First-principles data

Calculations on rhombohedral In4AlAsSb4 (space group R3m, rhombohedral) (-1.5% biaxial strain in the (0001) plane, other dimensions held) with PET-OMat-S (machine-learned potential) yield an energy relative to the unstrained cell of 4.783 meV/atom and a mean in-plane stress, positive in tension of -1.590 GPa. Calculations on triclinic C16H24Cl2N2O4 (space group P-1, triclinic) (+2% biaxial strain in the (001) plane) with r2SCAN+D3(BJ)-ATM yield an energy relative to the unstrained cell of 0.456 meV/atom and a mean in-plane stress, positive in tension of 0.405 GPa. With DFT (r2SCAN), we obtain for orthorhombic YBO2Se (space group Cmc2_1, orthorhombic) (-1.2% uniaxial strain along [010]) an energy relative to the unstrained cell of 0.688 meV/atom and a uniaxial stress, positive in tension of -0.803 GPa. Calculations on monoclinic In2Ga4Te5Se (space group Cm, monoclinic) (+3% biaxial strain in the (010) plane) with PET-MAD-S 1.6+D3(BJ) (machine-learned potential) yield an energy relative to the unstrained cell of 7.733 meV/atom and a mean in-plane stress, positive in tension of 1.226 GPa. With DFT (r2SCAN), we obtain for InAlO3 (space group R3c) (-3% biaxial strain in the (10-10) plane) an energy relative to the unstrained cell of 20.34 meV/atom and a mean in-plane stress, positive in tension of -10.97 GPa. Calculations on Ir2Cu3Al3 (space group P3m1) (+1% biaxial strain in the (0001) plane) with PET-OMAD-S (machine-learned potential) yield an energy relative to the unstrained cell of 2.433 meV/atom and a mean in-plane stress, positive in tension of 2.928 GPa. Calculations on tetragonal Mn2CoInN (space group P4/mmm, tetragonal) (-2% biaxial strain in the (001) plane) with PET-OMat-S (machine-learned potential) yield an energy relative to the unstrained cell of 8.405 meV/atom and a mean in-plane stress, positive in tension of -6.842 GPa. With PET-MAD-S 1.6 (machine-learned potential), we obtain for La3CuZrS7 (space group P63) (-2.4% biaxial strain in the (10-10) plane) (remark: doubtful) an energy relative to the unstrained cell of 6.044 meV/atom and a mean in-plane stress, positive in tension of -1.655 GPa. With PET-OMAD-S+D3(BJ) (machine-learned potential), we obtain for Al2Se3 (space group Pna21) (+0.8% uniaxial strain along [100]) an energy relative to the unstrained cell of 0.411 meV/atom and a uniaxial stress, positive in tension of 0.730 GPa. Calculations on D022 VPt3 (space group I4/mmm, tetragonal) (+1.5% biaxial strain in the (100) plane, other dimensions held) with MACE-MPA-0 (machine-learned potential) yield an energy relative to the unstrained cell of 11.32 meV/atom and a mean in-plane stress, positive in tension of 7.693 GPa. With MACE-MPA-0+D3(BJ) (machine-learned potential), we obtain for orthorhombic Ca3SiO (space group Imma, orthorhombic) (+2% uniaxial strain along [100]) an energy relative to the unstrained cell of 2.785 meV/atom and a uniaxial stress, positive in tension of 2.114 GPa. With DFT (r2SCAN), we obtain for rhombohedral Na2AgTlF6 (space group R3, rhombohedral) (-1% biaxial strain in the (11-20) plane) an energy relative to the unstrained cell of 0.705 meV/atom and a mean in-plane stress, positive in tension of -0.496 GPa. Calculations on tetragonal Pt2PdFe9 (space group P4/mmm, tetragonal) (-1.5% uniaxial strain along [001]) with PET-OMat-S (machine-learned potential) yield an energy relative to the unstrained cell of 0.156 meV/atom and a uniaxial stress, positive in tension of -0.298 GPa. Calculations on trigonal Ni2Au3CuSn6 (space group P-31m, trigonal) (+1% biaxial strain in the (0001) plane) with DFT (PBEsol) yield an energy relative to the unstrained cell of 1.582 meV/atom and a mean in-plane stress, positive in tension of 1.543 GPa. With PET-OMat-S (machine-learned potential), we obtain for NaLaIn2I6 (space group R3) (-1.5% uniaxial strain along [0001]) an energy relative to the unstrained cell of 0.259 meV/atom and a uniaxial stress, positive in tension of -0.117 GPa. With DFT (LDA), we obtain for half-Heusler YNiSb (+0.8% biaxial strain in the (001) plane) an energy relative to the unstrained cell of 1.909 meV/atom and a mean in-plane stress, positive in tension of 1.953 GPa. With PET-OMat-S (machine-learned potential), we obtain for orthorhombic AgCNS (+2% biaxial strain in the (001) plane) an energy relative to the unstrained cell of 1.194 meV/atom and a mean in-plane stress, positive in tension of 0.473 GPa. Calculations on trigonal Hg6S4SeTe (space group P3m1, trigonal) (-3% uniaxial strain along [11-20]) with DFT (PBEsol) yield an energy relative to the unstrained cell of 3.045 meV/atom and a uniaxial stress, positive in tension of -1.216 GPa. With DFT (PBEsol), we obtain for orthorhombic SrCuO2 (-1% uniaxial strain along [010]) (remark: doubtful) an energy relative to the unstrained cell of 0.607 meV/atom and a uniaxial stress, positive in tension of -1.416 GPa. Calculations on rhombohedral Au5Sn (space group R32, rhombohedral) (+4.5% shear strain between [0001] and [1-100]) with PET-OMAD-S (machine-learned potential) yield an energy relative to the unstrained cell of 1.898 meV/atom and a shear stress of 0.908 GPa. Calculations on tetragonal Al2GeSe (space group I-42d, tetragonal) (-1.6% biaxial strain in the (001) plane) with SevenNet-0 (machine-learned potential) yield an energy relative to the unstrained cell of 2.380 meV/atom and a mean in-plane stress, positive in tension of -1.002 GPa. With DFT (PBEsol), we obtain for orthorhombic Au2CdGeS4 (space group Pmn2_1, orthorhombic) (-0.8% biaxial strain in the (100) plane) an energy relative to the unstrained cell of 0.637 meV/atom and a mean in-plane stress, positive in tension of -0.508 GPa. With MACE-MPA-0 (machine-learned potential), we obtain for cubic Li6PO5I (space group F-43m, cubic) (+1% biaxial strain in the (001) plane) an energy relative to the unstrained cell of 0.870 meV/atom and a mean in-plane stress, positive in tension of 1.142 GPa. Calculations on hexagonal K2ScInO4 (space group P-6m2, hexagonal) (-1% biaxial strain in the (0001) plane) with PET-OMat-S (machine-learned potential) yield an energy relative to the unstrained cell of 2.162 meV/atom and a mean in-plane stress, positive in tension of -2.421 GPa. Calculations on a freestanding sheet of SnZnSe2 (+1.2% biaxial strain in its plane) with PET-MAD-S 1.6 (machine-learned potential) yield an energy relative to the unstrained cell of 2.657 meV/atom and a mean in-plane stress, positive in tension of 0.997 N/m. With PET-MAD-S 1.6 (machine-learned potential), we obtain for tetragonal GaAlSe2 (space group I4/mcm, tetragonal) (+1.5% biaxial strain in the (001) plane) an energy relative to the unstrained cell of 1.874 meV/atom and a mean in-plane stress, positive in tension of 0.810 GPa. Calculations on epsilon-Ti2N (+2.4% biaxial strain in the (100) plane) with PET-OMAD-S (machine-learned potential) yield an energy relative to the unstrained cell of 12.35 meV/atom and a mean in-plane stress, positive in tension of 8.865 GPa. With DFT (r2SCAN), we obtain for ferroelectric LiTaO3 (space group R3c) (+2% uniaxial strain along [1-100]) an energy relative to the unstrained cell of 2.437 meV/atom and a uniaxial stress, positive in tension of 4.101 GPa. With PET-OMAD-S (machine-learned potential), we obtain for monoclinic ZrTa3C4 (space group C2/m, monoclinic) (-1.6% uniaxial strain along [100]) an energy relative to the unstrained cell of 2.804 meV/atom and a uniaxial stress, positive in tension of -4.974 GPa. With mBEEF, we obtain for tetragonal MgHfPtZn (space group P4_2/mmc, tetragonal) (+3.6% biaxial strain in the (001) plane) (remark: doubtful) an energy relative to the unstrained cell of 7.050 meV/atom. Calculations on orthorhombic CAuClSe (space group Cmcm, orthorhombic) (-1.5% biaxial strain in the (010) plane) with SevenNet-0+D3(BJ) (machine-learned potential) (remark: doubtful: it relaxed to a cell whose proportions differ from the given one's by over 8%) yield an energy relative to the unstrained cell of 0.811 meV/atom and a mean in-plane stress, positive in tension of -0.253 GPa. With PET-OMat-S+D3(BJ) (machine-learned potential), we obtain for tetragonal Cs2UO4 (space group I4/mmm, tetragonal) (+2.25% biaxial strain in the (001) plane) an energy relative to the unstrained cell of 8.824 meV/atom and a mean in-plane stress, positive in tension of 2.921 GPa.